Computed values

Formula & Space group & Case & Functional & Remark & Result & lab value \\
\hline
ScPt2Zn3 & P6/mmm & - & HSEsol & without LO-TO splitting & highest-frequency Γ mode without LO–TO splitting 299 1/cm & - \\
Ti$_3$Pt$_2$Au & P4/mmm & at the lattice parameters of Sc$_3$Pt$_2$Au & WC & - & D(E) averaged from about 0.2 eV below to about 0.2 eV above E$_F$ 1.461 states/eV per atom; spin polarization near the Fermi level 26.64 %; maximum local spin moment 0.631 μ_B & - \\
Au & Fm-3m & -3% biaxial strain in the (111) plane & DFT-PBEsol & - & bulk resistivity at room temperature 2.1 μΩ-cm & unstrained Au (fcc, Fm-3m): resistivity = 2.22 μΩ cm \\
PdInO$_2$ & P6$_3$/mmc & - & MS2 & doubtful: it includes the strain energy of another functional's geometry & formation energy per atom -1.00 eV atom⁻¹ & - \\
Pb$_2$CdSn$_2$S$_5$ & R$\bar{3}$m & - & DFT-HSE06 & - & calculated bandgap 0.63 eV & - \\
Zr$_2$Co$_2$Au & Immm & - & DFT-r2SCAN & doubtful: the cells may be in different spin or electronic states, so their differences needn't come from the stated change & D(E) averaged from about 0.2 eV below to about 0.2 eV above E$_F$ 0.547 states/eV per atom & - \\
P$_2$Se & P2$_1$/m & -0.75% equibiaxial strain in (001) & HSE06+D3(BJ) & - & volume per atom 19.3 Å³/atom & - \\
Mo$_2$RuNi & I4/mmm & - & DFT-PBEsol & - & ⟨ρλ⟩ (orientational average) 7.555 10⁻¹⁶ Ω m²; (ρλ)_ab 6.868 10⁻¹⁶ Ω m²; ρ × λ parallel to the c axis 9.444 10⁻¹⁶ Ω m²; Hill-averaged Poisson ratio 0.298; polycrystalline P-wave velocity 6.554 km/s; S-wave velocity of the polycrystalline material 3.513 km/s & - \\